Computed values

At the DFT (r2SCAN) level, OZn in #160 shows an elastic constant (C11) of 212 GPa, an elastic constant (C12) of 129 GPa, an elastic constant (C13) of 110 GPa, an elastic constant (C33) of 228 GPa, an elastic constant (C44) of 37.0 GPa and an elastic constant (C14) of 7.7 GPa.
At the DFT (r2SCAN) level, Ba3Zn2Sn4 in C2/m shows an elastic constant (C44) of 27.9 GPa, an elastic constant (C55) of 26.7 GPa, an elastic constant (C66) of 32.6 GPa, an elastic constant (C15) of -4.0 GPa, an elastic constant (C25) of -4.0 GPa and an elastic constant (C35) of -8.8 GPa.